When the initial uptake of MoOCl4 with no inhibitor on pair of bare Pt(111) and, as its reference, amorphous SiO₂ with 4.1 OH/nm² (precursor at 10 Pa) is calculated with transition-state theory on rev-vdW-DF2//r²SCAN+rVV10 (no better than guessing on published processes) (remark: this method missed its lab check on sticking probabilities; first steps on ideal surfaces, not a film's selectivity; one patch of a glass that a learned potential made; the slab has a lower form; this approach missed its lab check on selectivity; uptake on Pt(111) may be too high), the log10 of the uptake rate on Pt(111) over that on SiO2 (250 °C) is 2.3.
When H2O adsorbed on a full inhibitor layer of CF3COOH (bound by CF3COOH + OH* → C2O2F3* + H2O; 3.4 per nm²) on amorphous SiO₂ with 4.1 OH/nm² (1.45 nm² cell) is calculated with r²SCAN+rVV10 (remark: one patch of a glass that a learned potential made; the slab has a lower form), the shortest distance from the molecule's O to the surface's H is 1.61 Å, the shortest distance from the molecule's H to the surface's O is 1.99 Å and the net Bader charge of the adsorbed molecule is 0.05 e.
When tetrakis(dimethylamido)molybdenum adsorbed on amorphous HfO2 with 6.7 OH per nm² (1.19 nm² cell, gas at 10 Pa) is calculated with transition-state theory on HSE06-D3(BJ)//r²SCAN+rVV10 (remark: not checked against measurements; a structure isn't fully relaxed; one patch of a glass that a learned potential made), the log10 of the equilibrium fractional coverage by the intact molecule, ignoring reactions (250 °C) is -7.1.
When the initial uptake of tetrakis(ethylmethylamido)hafnium with no inhibitor on bare Cu(111) versus amorphous HfO2 with 6.7 OH per nm² (precursor at 10 Pa) is calculated with transition-state theory on r²SCAN+rVV10 (no better than guessing on published processes) (remark: this method missed its lab check on sticking probabilities; first steps on ideal surfaces, not a film's selectivity; one patch of a glass that a learned potential made; this approach missed its lab check on selectivity; uptake on Cu(111) may be too high; uptake on HfO2 may be too high), the log10 of the uptake rate on Cu(111) over that on HfO2 (150 °C) is 0.0, the log10 of the uptake rate on Cu(111) over that on HfO2 (250 °C) is 0.0 and the log10 of the uptake rate on Cu(111) over that on HfO2 (350 °C) is 0.0.